First-principles data

At the rev-vdW-DF2 with spin-orbit coupling level, MoS<sub>2</sub>, 6 layers, stacked AbA BcB CaC BcB CaC BcB (sites labeled bottom to top, uppercase for anions and lowercase for cations) (remark: not checked against measurements) shows a fraction of the CBM state localized on layer 5 from the bottom of 11 % and a fraction of the CBM state localized on layer 6 from the bottom of 4 %.